DFT results

When Ca on Hf's site next to a vacancy of O in monoclinic HfO2 [P21/c] (on the O site with 3 Hf neighbours at a mean 2.08 Å, net spin 1 μB at charge +1 and 0 μB at charge 0) is calculated with DD-r²SCAN (remark: one charge is never the lowest (negative U); from an extrapolated curve; such values missed their lab check), the lattice relaxation energy in charge state +1, starting from the relaxed structure of charge state 0 is 1.26 eV and the Huang–Rhys factor in charge state +1, starting from the geometry of charge state 0 is 37.
We ran r2SCAN on a vacancy–Ge defect pair (V_O–Ge_Si) in quartz (SiO2) [No. 154] (total magnetic moment 0 μB for q = +2 and 1 μB for q = +1) (remark: one charge is never the lowest (negative U); an unsure charge correction; such values missed their lab check) and found that its lattice relaxation energy in charge state +2, starting from the relaxed structure of charge state +1 is 1.88 eV and its lattice relaxation energy in charge state +1, starting from the relaxed structure of charge state +2 is 3.02 eV.
When a Mn-for-Sn substitution in cassiterite (SnO2) (total magnetic moment 3 μB for q = 0 and 4 μB for q = -1) is calculated with r2SCAN (remark: one charge would lose its carrier to a band; from an extrapolated curve; such values missed their lab check), the lattice relaxation energy in charge state -1, starting from the relaxed structure of charge state 0 is 0.88 eV and the Huang–Rhys factor in charge state -1, starting from the geometry of charge state 0 is 17.
We ran HISS on S on O's site next to a vacancy of Ga in β-Ga2O3 [C2/m] (on the Ga site with 4 O neighbours at a mean 1.84 Å and the O site with 3 Ga neighbours at a mean 1.87 Å, net spin 0 μB at charge +3 and 1 μB at charge +2) (remark: it has rearranged away from the named sites; the same atoms are lower as another defect; one charge is never the lowest (negative U); from an extrapolated curve; such values missed their lab check) and found that its lattice relaxation energy in charge state +2, starting from the relaxed structure of charge state +3 is 1.86 eV and its Huang–Rhys factor in charge state +2, starting from the geometry of charge state +3 is 72.
We ran HSE06 on the complex formed by H at an interstitial site and a vanadium-for-Si substitution in 4H-SiC (at the k site of Si, total magnetic moment 1 μ_B for q = +1 and 2 μ_B for q = 0) (remark: such values missed their lab check) and found that its lattice relaxation energy in charge state +1, starting from the relaxed structure of charge state 0 is 0.50 eV, its Huang–Rhys factor in charge state +1, starting from the geometry of charge state 0 is 14, its effective phonon energy ħΩ in charge state +1, along the +1/0 configuration coordinate is 32 meV, its lattice relaxation energy in charge state 0, starting from the relaxed structure of charge state +1 is 0.53 eV, its Huang–Rhys factor in charge state 0, starting from the geometry of charge state +1 is 16 and its effective phonon energy ħΩ in charge state 0, along the +1/0 configuration coordinate is 29 meV.
When a Cd-for-Ge substitution in rutile GeO2 [No. 136] (total magnetic moment 1 μB for q = -1 and 0 μB for q = -2) is calculated with HISS (remark: such values missed their lab check), the lattice relaxation energy in charge state -1, starting from the relaxed structure of charge state -2 is 0.80 eV, the Huang–Rhys factor in charge state -1, starting from the geometry of charge state -2 is 11, the effective phonon energy ħΩ in charge state -1, along the -1/-2 configuration coordinate is 64 meV, the lattice relaxation energy in charge state -2, starting from the relaxed structure of charge state -1 is 0.87 eV, the Huang–Rhys factor in charge state -2, starting from the geometry of charge state -1 is 12 and the effective phonon energy ħΩ in charge state -2, along the -1/-2 configuration coordinate is 67 meV.
When La on Zr's site in HfZrO4 [Pc] (net spin 2 μB at charge +1 and 1 μB at charge 0) is calculated with DD-r²SCAN (remark: the same atoms are lower as another defect; from an extrapolated curve; such values missed their lab check), the lattice relaxation energy in charge state +1, starting from the relaxed structure of charge state 0 is 1.14 eV and the Huang–Rhys factor in charge state +1, starting from the geometry of charge state 0 is 32.
When a S–Bi defect pair (S_Ge–Bi_Ge) in Ge (total magnetic moment 0 μB for q = +1 and 1 μB for q = 0) is calculated with DD-r²SCAN (remark: it has rearranged away from the named sites; one charge is never the lowest (negative U); from an extrapolated curve; such values missed their lab check), the lattice relaxation energy in charge state 0, starting from the relaxed structure of charge state +1 is 0.17 eV and the Huang–Rhys factor in charge state 0, starting from the geometry of charge state +1 is 20.
We ran r2SCAN on a Sr-for-Al substitution in AlN (total magnetic moment 2 μB for q = +1 and 1 μB for q = 0) (remark: such values missed their lab check) and found that its lattice relaxation energy in charge state +1, starting from the relaxed structure of charge state 0 is 0.42 eV, its Huang–Rhys factor in charge state +1, starting from the geometry of charge state 0 is 9.2, its effective phonon energy ħΩ in charge state +1, along the +1/0 configuration coordinate is 29 meV, its lattice relaxation energy in charge state 0, starting from the relaxed structure of charge state +1 is 0.45 eV, its Huang–Rhys factor in charge state 0, starting from the geometry of charge state +1 is 9.7 and its effective phonon energy ħΩ in charge state 0, along the +1/0 configuration coordinate is 32 meV.
We ran r2SCAN on a vacancy–Ga defect pair (V_In–Ga_In) in bixbyite In2O3 (6-fold O-coordinated In site (mean distance 2.19 Å) and 6-fold O-coordinated In site (mean distance 2.19 Å), total magnetic moment 0 μB for q = -1 and 1 μB for q = -2, metastable configuration for q = -1) (remark: a lower electronic state was found; one charge is never the lowest (negative U); from an extrapolated curve; such values missed their lab check) and found that its lattice relaxation energy in charge state -2, starting from the relaxed structure of charge state -1 is 3.04 eV.
We ran HISS on an O-for-N substitution in h-BN (total magnetic moment 0 μB for q = +1 and 1 μB for q = 0) (remark: such values missed their lab check) and found that its lattice relaxation energy in charge state +1, starting from the relaxed structure of charge state 0 is 1.69 eV, its Huang–Rhys factor in charge state +1, starting from the geometry of charge state 0 is 29, its effective phonon energy ħΩ in charge state +1, along the +1/0 configuration coordinate is 55 meV, its effective phonon energy ħΩ in charge state 0, along the +1/0 configuration coordinate is 53 meV and its full width at half maximum of the emission band at 0 K for hole capture at charge 0 is 0.80 eV.
We ran r2SCAN on a Pt–Ge defect pair (Pt_Si–Ge_Si) in Si (total magnetic moment 0 μB for q = 0 and 1 μB for q = -1) (remark: the spin is unsure; the pair isn't bound at some charges; such values missed their lab check) and found that its lattice relaxation energy in charge state 0, starting from the relaxed structure of charge state -1 is 0.12 eV, its Huang–Rhys factor in charge state 0, starting from the geometry of charge state -1 is 8.7, its effective phonon energy ħΩ in charge state 0, along the 0/-1 configuration coordinate is 14 meV, its lattice relaxation energy in charge state -1, starting from the relaxed structure of charge state 0 is 0.10 eV, its Huang–Rhys factor in charge state -1, starting from the geometry of charge state 0 is 9.7 and its effective phonon energy ħΩ in charge state -1, along the 0/-1 configuration coordinate is 11 meV.
When a Cr-for-Ti substitution in anatase (TiO2) (total magnetic moment 2 μB for q = +2 and 1 μB for q = +1) is calculated with r2SCAN (remark: the same atoms are lower as another defect; the spin is unsure; from an extrapolated curve; such values missed their lab check), the lattice relaxation energy in charge state +2, starting from the relaxed structure of charge state +1 is 0.72 eV and the Huang–Rhys factor in charge state +2, starting from the geometry of charge state +1 is 16.
We ran HISS on Ta at an interstitial site in beta-Si3N4 (total magnetic moment 2 μB for q = +3 and 3 μB for q = +2) (remark: such values missed their lab check) and found that its lattice relaxation energy in charge state +3, starting from the relaxed structure of charge state +2 is 0.50 eV, its Huang–Rhys factor in charge state +3, starting from the geometry of charge state +2 is 5.2, its effective phonon energy ħΩ in charge state +3, along the +3/+2 configuration coordinate is 81 meV, its lattice relaxation energy in charge state +2, starting from the relaxed structure of charge state +3 is 0.50 eV, its Huang–Rhys factor in charge state +2, starting from the geometry of charge state +3 is 5.2 and its effective phonon energy ħΩ in charge state +2, along the +3/+2 configuration coordinate is 80 meV.
When Cu on Ti's site in tetragonal SrTiO3 [I4/mcm] (net spin 1 μB at charge 0 and 2 μB at charge -1, in a metastable form at charge 0) is calculated with HSE06 (remark: may be a broken-symmetry spin state; depends on the cell's size; may include a distortion of the host itself; from an extrapolated curve; such values missed their lab check), the lattice relaxation energy in charge state -1, starting from the relaxed structure of charge state 0 is 1.10 eV and the Huang–Rhys factor in charge state -1, starting from the geometry of charge state 0 is 28.
When a H–S defect pair (H_i–S_C) in C [No. 227] (total magnetic moment 1 μB for q = 0 and 0 μB for q = -1) is calculated with HSE06 (remark: such values missed their lab check), the lattice relaxation energy in charge state 0, starting from the relaxed structure of charge state -1 is 0.30 eV, the Huang–Rhys factor in charge state 0, starting from the geometry of charge state -1 is 4.8, the effective phonon energy ħΩ in charge state 0, along the 0/-1 configuration coordinate is 63 meV, the lattice relaxation energy in charge state -1, starting from the relaxed structure of charge state 0 is 0.22 eV, the Huang–Rhys factor in charge state -1, starting from the geometry of charge state 0 is 3.7 and the effective phonon energy ħΩ in charge state -1, along the 0/-1 configuration coordinate is 60 meV.
When Pd on Zr's site in monoclinic ZrO2 [P21/c] (net spin 1 μB at charge -3 and 0 μB at charge -4) is calculated with DD-r²SCAN (remark: it has rearranged away from the named sites; a lower electronic state was found; such values missed their lab check), the lattice relaxation energy in charge state -3, starting from the relaxed structure of charge state -4 is 1.95 eV and the lattice relaxation energy in charge state -4, starting from the relaxed structure of charge state -3 is 1.76 eV.
We ran DD-r²SCAN on a vacancy–Be defect pair (V_Ga–Be_Ga) in GaN (overall spin moment 3 μB when the defect charge is -1, 2 μB when it is -2, metastable arrangement when it is -2) (remark: the spin is unsure; such values missed their lab check) and found that its lattice relaxation energy in charge state -1, starting from the relaxed structure of charge state -2 is 0.56 eV, its Huang–Rhys factor in charge state -1, starting from the geometry of charge state -2 is 13, its effective phonon energy ħΩ in charge state -1, along the -1/-2 configuration coordinate is 35 meV, its lattice relaxation energy in charge state -2, starting from the relaxed structure of charge state -1 is 0.58 eV, its Huang–Rhys factor in charge state -2, starting from the geometry of charge state -1 is 13 and its effective phonon energy ħΩ in charge state -2, along the -1/-2 configuration coordinate is 37 meV.
When a Zn–N defect pair (Zn_Ga–N_O) in InGaZnO4 [No. 10] (cation-ordered structure, O site coordinated by 2 Ga + 2 Zn (mean distance 2.03 Å), total magnetic moment 1 μB for q = -1 and 0 μB for q = -2) is calculated with HISS (remark: the pair isn't bound at some charges; such values missed their lab check), the lattice relaxation energy in charge state -1, starting from the relaxed structure of charge state -2 is 1.32 eV, the Huang–Rhys factor in charge state -1, starting from the geometry of charge state -2 is 58, the effective phonon energy ħΩ in charge state -1, along the -1/-2 configuration coordinate is 20 meV, the lattice relaxation energy in charge state -2, starting from the relaxed structure of charge state -1 is 1.41 eV, the Huang–Rhys factor in charge state -2, starting from the geometry of charge state -1 is 53 and the effective phonon energy ħΩ in charge state -2, along the -1/-2 configuration coordinate is 23 meV.
We ran DD-r²SCAN on a vacancy–Be defect pair (V_As–Be_Ga) in GaAs (total magnetic moment 1 μB for q = -1 and 0 μB for q = -2) (remark: one charge is never the lowest (negative U); the pair isn't bound at some charges; such values missed their lab check) and found that its lattice relaxation energy in charge state -1, starting from the relaxed structure of charge state -2 is 0.41 eV and its lattice relaxation energy in charge state -2, starting from the relaxed structure of charge state -1 is 0.52 eV.
We ran r2SCAN on a Bi-for-B substitution in c-BAs (total magnetic moment 0 μB for q = +2 and 1 μB for q = +1) (remark: such values missed their lab check) and found that its lattice relaxation energy in charge state +2, starting from the relaxed structure of charge state +1 is 0.08 eV, its Huang–Rhys factor in charge state +2, starting from the geometry of charge state +1 is 2.3, its effective phonon energy ħΩ in charge state +2, along the +2/+1 configuration coordinate is 34 meV, its lattice relaxation energy in charge state +1, starting from the relaxed structure of charge state +2 is 0.08 eV, its Huang–Rhys factor in charge state +1, starting from the geometry of charge state +2 is 2.3 and its effective phonon energy ħΩ in charge state +1, along the +2/+1 configuration coordinate is 33 meV.
When H at an interstitial site in α-BeO (overall spin moment 0 μB when the defect charge is +1, 1 μB when it is 0, metastable arrangement when it is +1) is calculated with DD-r²SCAN (remark: one charge is never the lowest (negative U); such values missed their lab check), the lattice relaxation energy in charge state +1, starting from the relaxed structure of charge state 0 is 4.36 eV and the lattice relaxation energy in charge state 0, starting from the relaxed structure of charge state +1 is 4.31 eV.
When a C-for-O substitution in ZnO (overall spin moment 0 μB when the defect charge is +6, 1 μB when it is +5, metastable arrangement when it is +6) is calculated with HISS (remark: one charge is never the lowest (negative U); an unsure charge correction; from an extrapolated curve; such values missed their lab check), the lattice relaxation energy in charge state +5, starting from the relaxed structure of charge state +6 is 1.34 eV.
When a Mg-for-Al substitution in α-Al2O3 [No. 167] (total magnetic moment 1 μB for q = 0 and 0 μB for q = -1) is calculated with HSE06 (remark: from an extrapolated curve; such values missed their lab check), the lattice relaxation energy in charge state 0, starting from the relaxed structure of charge state -1 is 1.20 eV and the Huang–Rhys factor in charge state 0, starting from the geometry of charge state -1 is 19.